Computed values

RPA@PBEsol//r2SCAN+rVV10 predicts that SiMe3Cl adsorbed on TiN(111), with a full layer of O in the places of the next N (molecular adsorption, coverage 1.08 nm⁻²) (remark: not checked against measurements; an idealized termination) has an E_ads (negative for stable adsorption) of -0.33 eV.

r2SCAN meta-GGA gives H trapped at a vacancy of C in VC in Fm-3m (H next to 6 V, including the vacancy's formation, H taken from H2 gas, removed C referred to the pure element) (remark: not checked against measurements; run without spin, though r2SCAN would give the crystal moments) an energy of solution ΔE_sol (ZPE not included) of -0.66 eV and a solution energy E_sol including zero-point energy of -0.66 eV.

HSE06 on r2SCAN geometries predicts that an In atom (bonded to 5 O; to 6 O without the defect; 2.64 Å from the defect) at an O vacancy (charge 0; the missing O was bonded to 3 In and 1 Zn; nearest metals Zn at 1.7 Å, In at 1.8 Å, In at 2.6 Å, In at 3.1 Å and In at 3.3 Å) in melt-quenched amorphous InGaZnO4 (quench rate 3 K/ps) (remark: such values missed their lab check, which had only other elements; a learned potential made the glass) has a C_Q(¹¹⁵In) of -112 MHz.

transition-state theory on rev-vdW-DF2//r2SCAN+rVV10 predicts that the reaction SiH2Cl2(g) → SiH2Cl* + Cl* (dissociative adsorption) at two bonded surface atoms (bare Ge and bare Ge) on Ge(110) surface with its remaining dangling bonds terminated by H (in-plane supercell area 1.36 nm²) (remark: r2SCAN+rVV10 missed its lab check on barriers) has a log10(rate/s⁻¹) per free site from the gas at 1 Torr, 300 °C of -1.7, a log10(rate/s⁻¹) per free site from the gas at 1 Torr, 400 °C of -1.3, a log10(rate/s⁻¹) per free site from the gas at 1 Torr, 500 °C of -1.0, a log₁₀ of the first-order rate constant for reaction from the adsorbed state, in s⁻¹, at 300 °C of 6.8, a log₁₀ of the first-order rate constant for reaction from the adsorbed state, in s⁻¹, at 400 °C of 7.5 and a log₁₀ of the first-order rate constant for reaction from the adsorbed state, in s⁻¹, at 500 °C of 8.0.

ωB97X-D3(BJ) gives gaseous NiCl2(NH3) (name: amminedichloronickel) a nickel–chlorine distance (centre to ligand) of 2.136 Å, a Ni–N interatomic distance of 2.041 Å, an angle Cl-Ni-Cl of 160 deg and a ∠Cl–Ni–N of 100 deg.

LAK on r2SCAN geometries predicts that an O atom (bonded to 3 In; to 4 In without the defect; 3.79 Å from the defect) at interstitial H (charge -1; as a hydroxyl; nearest metals Ga at 2.4 Å, Zn at 2.5 Å, Zn at 2.5 Å, In at 2.5 Å and Zn at 2.6 Å) in a-InGaZnO (In:Ga:Zn = 2:1:3) (remark: such values missed their lab check; a learned potential made the glass; it may ionize in a larger cell; metals trap two of the electrons, and in HSE06 such forms are almost never as stable as charge +1; includes a lasting rearrangement of the glass) has a ¹⁷O NMR quadrupolar coupling parameter C_Q of 3.29 MHz.

PBEsol on r2SCAN+rVV10 geometries predicts that TiO2 (anatase, 8 f.u. cell, 1 Si in place of Ti) ((101) film at +2% biaxial strain, space group Cm, the ideal anatase cell's axes) (remark: not checked against measurements) has an average titanium Born charge along a of 6.36 e, an average Born dynamical charge of Ti along b of 6.06 e, a mean Z*cc(Ti) of 5.54 e, an average silicon Born charge along a of 4.89 e, an average Born dynamical charge of Si along b of 4.86 e and a mean Z*cc(Si) of 4.43 e.

DFT (PBEsol) gives Ir_6 cluster on the clean GaN(10-10) surface (lowest-energy geometry found, no chemical reaction with the support) (remark: the same calculation in r2SCAN+rVV10 missed its lab check; a larger cell may hold a lower, longer shape; rests on an intact structure that is metastable against reacting with the surface; a cluster reacted with the surface in this method; the flat form isn't level) a binding energy per atom relative to isolated adatoms (positive = bound) of 2.11 eV, an energy cost of splitting off one atom as an isolated adatom of 3.34 eV, a formation energy per atom with respect to bulk metal of 2.06 eV, a per-atom atomization energy of the supported cluster, to free atoms and the bare surface of 6.31 eV, a ΔE of fission into supported clusters of size 4 and 2 of 3.58 eV and a ΔE of fission into supported clusters of size 3 and 3 of 3.03 eV.

LAK on r2SCAN geometries predicts that an O atom (bonded to 4 In; to 3 In without the defect; 3.40 Å from the defect) at an O vacancy holding one H (charge -1; as H on metal; the missing O was bonded to 3 In; nearest metals In at 1.8 Å, In at 1.9 Å, In at 2.2 Å, In at 3.5 Å and In at 3.5 Å) in amorphous In2O3 (remark: such values missed their lab check; a learned potential made the glass; it may ionize in a larger cell; metals trap two of the electrons, and in HSE06 such forms are almost never as stable as charge +1) has a ¹⁷O NMR quadrupolar coupling parameter C_Q of -2.59 MHz.

DD-r2SCAN predicts that Si-site C adjacent to Si-site B in beta-silicon nitride (most stable geometry for each charge state) (remark: the pair may not be bound; its two charges lie on unlike sites or axes; not checked against measurements) has an E(0/1−) - E_VBM of 2.00 eV, a pressure derivative of the (0/-1) level position above the valence-band maximum of -40 meV/GPa and a pressure coefficient of the depth of the (0/-1) charge transition level below the conduction band edge of 54 meV/GPa.

r2SCAN+rVV10 gives a freestanding HfO2 membrane with (110) faces and 8 cation layers, derived from the polar oIII polymorph (Pca2_1) (P ∥ c, 2 H2O(ads) per face, 36 Å² cell) (remark: not checked against measurements) a polar displacement in the middle of the film as a fraction of the bulk value, along the bulk displacement direction of 94 %, a modulus of the in-plane polar displacement uIP (cations relative to anions, slab centre) of 0.270 Å and an out-of-plane cation–anion polar displacement magnitude δ⊥ at the film center of 0.000 Å.

r2SCAN meta-GGA gives fcc Cu(111) with one substitutional Si atom per cell in its top layer (surface cell area 89 Å²) a mean Cu-Si bond length at the interface with the substrate, added-atom bonds only of 2.51 Å.

RPBE//r2SCAN+rVV10 predicts that the removal of one surface atom as CF2(g) on diamond (100) surface, initially bare with (2×1) symmetric dimers, with 19.8 × 10¹⁴ F atoms/cm² adsorbed (1.01 nm² slab cell) (remark: not checked against measurements; a rebuilt layer, which a real surface needn't reach; an upper bound; r2SCAN+rVV10's magnetism here may be an artefact; this coverage is unstable against its neighbours, or a lower structure was missed) has a ΔE_rem (minimum over sites found, any ligands supplied by the surface) of 0.03 eV.

DD-RSH-CAM predicts that Al-site Be in monoclinic ordered In0.125Al0.875N in Cm (ordered compound, not a random alloy, Wyckoff site 4b, 4 × N at d_avg = 1.89 Å) (remark: a lower state may be missing; this method missed its lab check on levels) has a full width at half maximum of the emission band at 300 K for electron capture at charge 0 of 0.71 eV.

ωB97M-V/SMD//B3LYP-D4 gives the first intermediate in the aqueous cleavage of the Hf-O bond of Hf(OH)3-OZr(OH)3 (a cluster model of doped or mixed HfO2) by HF2⁻ (3 further explicit waters, etchant at 1 mol/L, a path on which the metal first binds the new group; at this point: with the bond whole and a new group other than water on the metal) a Hf-O Wiberg bond order (bond to the leaving group) of 0.78, a central Hf atomic charge (IAO) of 1.73 e, an IAO charge q(O) of the leaving atom of -0.87 e and a Wiberg index of the Hf–F bond just formed of 0.59.

r2SCAN+rVV10 gives AlN, layered hexagonal, buckling suppressed by constraint, cation-site dopants Zn (16.7%) and Ti (16.7%) (0 GPa, Al32Zn8Ti8N48 quasirandom supercell, single configuration) (remark: not checked against measurements) an a-axis length of 3.342 Å and a c-axis length of 4.239 Å.

r2SCAN+rVV10 gives Si(OEt)4 adsorbed on Si(100)-(2×1), with one NH2 and one H on each dimer, and every NH2 on the same side of the row (molecular adsorption, coverage 0.85 nm⁻²) a Bader net charge on the adsorbed molecule or its fragments of -0.02 e and a vacuum energy level shift on adsorption of -0.32 eV.

ωB97M-V//ωB97X-D3(BJ) predicts that the gas-phase dissociation TiF(NH3)⁺ → TiF⁺ + NH3 (remark: not checked against measurements) has a ΔE of dissociation at 0 K of 2.08 eV.

HSE06 on r2SCAN+rVV10 geometries gives Mg in place of Al at the 180° domain wall on (21-30) in wurtzite AlN (an IDB* with a kink every 2½ cells, whose step moves those kinks, at +4% biaxial strain across the polar axis, charge -1, one defect per 83 Å² of wall) (remark: not checked against measurements; uncorrected for its images' field, which can attract the wall) a domain-wall binding energy of the defect (positive = bound) of 0.123 eV and an absolute domain-to-domain energy difference of the defect of 0.000 eV.

DFT (PBEsol) predicts that diffusion of the Cu self-interstitial along the (211) twin boundary in θ-CuAl2 (remark: not checked against measurements) has an E_seg relative to the same defect in bulk CuAl2 (negative = bound) of -0.78 eV.

rev-vdW-DF2 gives the reaction Ta(CH3O)5(g) + 2 SiH3N(CH3)2(g) → TaSi2(s) + 2 CH3NCH2(g) + 5 CO(g) + 23/2 H2(g) (remark: this method missed its lab check, putting depositions too far uphill) an electronic energy of reaction of 12.93 eV, a ΔrG at 200 °C, pi = 1 bar for every gas of 1.19 eV, a ΔrG at 300 °C, pi = 1 bar for every gas of -0.77 eV and a ΔrG at 400 °C, pi = 1 bar for every gas of -2.74 eV.

r2SCAN meta-GGA predicts that the Σ61 (650)[001] symmetric tilt grain boundary in fcc Al (remark: not checked against measurements) has a separation energy per unit area with respect to the crystal's relaxed free surfaces of 1.83 J m⁻² and a single-crystal cleavage work parallel to the boundary planes of 2.25 J m⁻².

HSE06 hybrid DFT predicts that Yb-substituted wurtzite AlN (16.7% cation-site substitution) (0 GPa, Al40Yb8N48 quasirandom supercell, single configuration) (remark: not checked against measurements) has an a-axis length of 3.217 Å and a c-axis length of 5.051 Å.

RPBE//r2SCAN+rVV10 predicts that the reaction O(surface) + 2 HF(g) → 2 F(surface) + H2O(g) on fluorinated α-Al2O3(0001) (15.3 bridging F nm⁻²) after exchange of 2.2 O nm⁻² for 2 F apiece (1.37 nm² slab cell) (remark: not checked against measurements; a rebuilt layer, which a real surface needn't reach) has a cumulative average reaction energy up to this coverage, starting from zero of -0.63 eV and a mean reaction energy between 1.5 nm⁻² and this coverage of -1.47 eV.

rev-vdW-DF2 gives the reaction Ir(MeCp)(chd)* + O* → Ir(cyclo[CH2CHCHCHCHCH])(MeCp)* + OH* on Ir(111) precovered with 7.4 O per nm² (1.61 nm² cell, chd: 1,3-cyclohexadiene) (remark: this method missed its lab check on clean surfaces' barriers; the barrier may be too high, as the path starts above the reactants' lowest state; the clean surface's cell may differ in width) a change in transition-state energy from the clean surface, with both energies relative to the gas of 0.34 eV.

rev-vdW-DF2 gives B in place of one Ni atom 3.8 Å below the Si-terminated NiSi2(111) surface (remark: this method missed its lab check on pure metals) an energy to replace one nickel atom with boron, referred to gaseous BH3 less 3/2 H2 and to ferromagnetic solid nickel of 2.10 eV.

DFT (PBEsol) predicts that randomly placed Co vacancies in CoSi in P213 (6.2 per 100 lattice sites, or 12% of the Co sites) has a shortest Co–Co distance of 2.64 Å, a minimum Co–Si nearest-neighbor distance of 2.22 Å and a shortest Si–Si distance of 2.51 Å.

r2SCAN meta-GGA gives a suspended 0.63 nm diameter [110]-oriented nanowire of cubic rhodium in Fm-3m (6-atom repeat unit, axial transport at 300 K) (remark: not checked against measurements; magnetic here, unlike the bulk, perhaps spuriously; functionals differ widely on its moments; a lower magnetic state may have been missed) a conductance in the ballistic limit of 5.11 G₀, an area-specific ballistic conductance G_bal/A of 1.29 ×10¹⁵ S/m², a ratio of ballistic conductance per cross-sectional area to that of the bulk of 0.557, a fraction of bulk conductivity at the same constant scattering time of 0.434 and a ballistic conductance fraction max(G↑, G↓)/(G↑ + G↓) of 50 %.

DD-PBE0 on HSE06 geometries predicts that Cu on Ti's site in rutile TiO2 in P42/mnm (charge -2, spin 1/2, about C2h symmetry, nucleus: O with 2 Ti at 1.85 to 1.94 Å and 1 Cu at 1.97 Å, 1.97 Å from the atom with the most spin, mean of 2 alike) has an a_iso(¹⁷O) of -40.0 MHz, an anisotropic ¹⁷O hyperfine coupling constant b (A∥ = a + 2b) of -13.2 MHz, a ¹⁷O quadrupolar coupling constant CQ of 2.30 MHz and a net spin within the atom's Voronoi cell of 0.078 electrons.

r2SCAN meta-GGA gives AlN:Be,O (layered hexagonal, planarity enforced, Be = 8.33% of cations, O = 8.33% of anions) (0 GPa, Al44Be4N44O4 quasirandom supercell, single configuration) (remark: not checked against measurements) a ΔE vs. wurtzite (B4) of 229.8 meV per formula unit.

ωB97M-V//ωB97X-D3(BJ) gives the gas-phase insertion NbBr5 + SiH2 → Nb(SiH2Br)Br4 (remark: this method missed its lab check on transition metals' reaction enthalpies; the bond is only partly broken in the product) an enthalpy change of the reaction at 298 K of -237.9 kJ mol⁻¹, a free enthalpy of reaction ΔrG at 100 °C and 1 bar of -178.2 kJ mol⁻¹, a free enthalpy of reaction ΔrG at 200 °C and 1 bar of -161.8 kJ mol⁻¹, a free enthalpy of reaction ΔrG at 300 °C and 1 bar of -145.5 kJ mol⁻¹ and a free enthalpy of reaction ΔrG at 400 °C and 1 bar of -129.3 kJ mol⁻¹.

r2SCAN+rVV10//rev-vdW-DF2 predicts that the Mo2N(001) slab (β phase, Mo/N termination) with Mo(C6H6)(NH3) adsorbed (remark: the same calculation in rev-vdW-DF2 missed its lab check; close to its periodic image, so may depend on the cell's size; some starts fell apart, so it may be short-lived) has a formation energy relative to Mo(s), CH4(g), NH3(g) and H2(g) of 5.44 eV.